Calculated properties

According to VASP (HSE06, coarse mesh), +1%-strained AlIn3Sb4 has a radiative coefficient B of 1.04 10⁻¹⁰ cm³/s, a log10(direct Auger coefficient Cp) of -29.31 cm⁶/s and a min(ΔEΓX, ΔEΓL) of 0.404 eV.